Q: What does DFT-HSE06 give for LaY3Ta2Nb2O16 (space group C2) (remark: doubtful: it includes the strain energy of another functional's geometry)?
A: The mixing energy relative to La2TaNbO8 and Y2TaNbO8 in the C2 structure is 9.658 meV/atom.